{"formula": "GeO4Ti", "sg": "I-4m2", "case": "+2% isotropic strain within the (001) plane", "xc": "PBEsol", "strain energy [meV/atom]": 7.349, "direction-averaged in-plane stress σ_ip (positive for tension) [GPa]": 5.455}
{"formula": "wurtzite AsGa", "case": "[0001]–[11-20] shear strain: +6.75%", "xc": "LDA", "strain energy [meV/atom]": 11.11, "τ [GPa]": 2.346}
{"formula": "Cl5Cs2GeI", "sg": "I4mm", "case": "+1.5% isotropic strain within the (110) plane", "xc": "r²SCAN+D3(BJ)", "strain energy [meV/atom]": 0.903, "direction-averaged in-plane stress σ_ip (positive for tension) [GPa]": 0.288}
{"formula": "CaNb2O6", "sg": "C2/m", "case": "-1% isotropic strain within the (001) plane", "xc": "MACE-MPA-0 (machine-learned potential)", "strain energy [meV/atom]": 1.782, "direction-averaged in-plane stress σ_ip (positive for tension) [GPa]": -1.988}
{"formula": "CCdN2", "sg": "R-3m", "case": "[11-20]–[1-100] shear strain: +2.4%", "xc": "LDA", "strain energy [meV/atom]": 0.713, "τ [GPa]": 0.761}
{"formula": "AlAs3NSb3", "sg": "Cm", "case": "-3% isotropic strain within the (001) plane", "xc": "r2SCAN", "remark": "doubtful: it relaxed to a cell whose proportions differ from the given one's by over 8%", "strain energy [meV/atom]": 10.26, "direction-averaged in-plane stress σ_ip (positive for tension) [GPa]": -2.254}
{"formula": "HOSeY", "sg": "P2_1/m", "case": "(001) in-plane biaxial strain of -4.5%, no out-of-plane cell relaxation", "xc": "WC", "strain energy [meV/atom]": 40.61, "direction-averaged in-plane stress σ_ip (positive for tension) [GPa]": -9.626}
{"formula": "Al2As2InP", "sg": "I-4m2", "case": "under uniaxial strain of -3% in the [110] direction, other dimensions fixed", "xc": "PBEsol", "strain energy [meV/atom]": 7.146, "uniaxial stress (tension positive) [GPa]": -3.226}
{"formula": "W3MoS3Se5", "sg": "P3m1", "case": "-1% biaxial strain in the (0001) plane", "xc": "PET-OMAD-S+D3(BJ) (machine-learned potential)", "strain energy [meV/atom]": 3.152, "direction-averaged in-plane stress σ_ip (positive for tension) [GPa]": -2.870}
{"formula": "gamma-GaSe", "case": "[11-20]–[1-100] shear strain: +1.5%", "xc": "rVV10", "strain energy [meV/atom]": 0.573, "τ [GPa]": 0.478}
{"formula": "F8MgNbO2V", "sg": "Cm", "case": "+1.2% [100] uniaxial strain", "xc": "rVV10", "strain energy [meV/atom]": 0.282, "uniaxial stress (tension positive) [GPa]": 0.503}
{"formula": "O4TiZr", "sg": "C2", "case": "-3% isotropic strain within the (001) plane", "xc": "PET-MAD-S 1.6 (machine-learned potential)", "strain energy [meV/atom]": 14.90, "direction-averaged in-plane stress σ_ip (positive for tension) [GPa]": -5.397}
{"formula": "BaBrClH", "sg": "Pm", "case": "(001) in-plane biaxial strain of +1%, no out-of-plane cell relaxation", "xc": "WC", "strain energy [meV/atom]": 1.275, "direction-averaged in-plane stress σ_ip (positive for tension) [GPa]": 0.740}
{"formula": "zincblende HgTe", "case": "under uniaxial strain of -1.5% in the [110] direction, other dimensions fixed", "xc": "Stillinger-Weber (force field)", "strain energy [meV/atom]": 1.523, "uniaxial stress (tension positive) [GPa]": -0.973}
{"formula": "NaCl-type CdSe", "case": "-2.4% isotropic strain within the (110) plane", "xc": "HSE06", "strain energy [meV/atom]": 10.31, "direction-averaged in-plane stress σ_ip (positive for tension) [GPa]": -3.064}
{"formula": "CdMg2Se2Te", "sg": "Cmc2_1", "case": "-2% [100] uniaxial strain", "xc": "r2SCAN", "strain energy [meV/atom]": 1.638, "uniaxial stress (tension positive) [GPa]": -0.906}
{"formula": "chalcopyrite-type CuN2P", "case": "under uniaxial strain of +2.25% in the [110] direction, other dimensions fixed", "xc": "PBEsol", "strain energy [meV/atom]": 5.010, "uniaxial stress (tension positive) [GPa]": 7.634}
{"formula": "chalcopyrite CdP2Si", "case": "under uniaxial strain of +1.5% in the [100] direction, other dimensions fixed", "xc": "PET-OMAD-S (machine-learned potential)", "strain energy [meV/atom]": 1.778, "uniaxial stress (tension positive) [GPa]": 1.782}
{"formula": "CaCdS4Zn2", "sg": "Amm2", "case": "-1.5% [100] uniaxial strain", "xc": "PET-MAD-S 1.6 (machine-learned potential)", "strain energy [meV/atom]": 1.037, "uniaxial stress (tension positive) [GPa]": -0.952}
{"formula": "MgY2F8", "sg": "C2/m", "case": "+1.5% uniaxial strain along [010]", "xc": "PBEsol", "strain energy [meV/atom]": 1.595, "uniaxial stress (tension positive) [GPa]": 2.638}
{"formula": "Ca3OSi", "sg": "Imma", "case": "+1% isotropic strain within the (001) plane", "xc": "r²SCAN+D3(BJ)", "strain energy [meV/atom]": 1.931, "direction-averaged in-plane stress σ_ip (positive for tension) [GPa]": 1.498}
{"formula": "B4P3Sb", "sg": "P3m1", "case": "-0.5% [1-100] uniaxial strain", "xc": "BEEF-vdW", "strain energy [meV/atom]": 0.358, "uniaxial stress (tension positive) [GPa]": -1.600}
{"formula": "MgHfN2", "sg": "R-3m", "case": "-1% uniaxial strain along [0001]", "xc": "PBEsol", "strain energy [meV/atom]": 1.332, "uniaxial stress (tension positive) [GPa]": -3.488}
{"formula": "wurtzite TeZn", "sg": "P6_3mc", "case": "+2.4% isotropic strain within the (0001) plane", "xc": "Stillinger-Weber (force field)", "strain energy [meV/atom]": 9.261, "direction-averaged in-plane stress σ_ip (positive for tension) [GPa]": 2.222}